crystal	space group	system	method	remark	result
rhombohedral NiCa4O5	R-3m	-	r2SCAN+U	-	E_form -2.8 eV per atom
cubic SnPtTh	F-43m	-	HSE06	-	computed band-gap energy 1.1 eV
orthorhombic ordered Ga2Se0.5S2.5	Pmm2	-	DD-RSH-CAM with spin-orbit coupling	-	computed band-gap energy 2.3 eV
rhombohedral FeNiBa2O6	R-3m	pair: Fe Ni	PET-OMATPES scaled to r2SCAN, in a cluster expansion on structures that the potential relaxed and DFT didn't	or higher	T for full site disorder (MLIP-based CE, DFT-scaled) 4000 K